When the band of the rock of OH2 bonded to La (mixed with the wag of OH2 bonded to La; one mode per cell) at the reacting site before the step La-O-H* + HfCl4 → La-O-HfCl3* + HCl (earlier: LaCp3 binds at O-H and loses Cp as CpH, then H2O replaces the grafted group's Cp with OH, releasing CpH (twice)) on α-cristobalite SiO2(101) with 4.9 single silanols per nm² (1.6 nm² cell) is calculated with rev-vdW-DF2 (remark: such values missed their lab check in r2SCAN+rVV10; other bonds also changed, which the equation doesn't show; less sure, as it couples to atoms that were held), the harmonic frequency ω is 585 cm-1.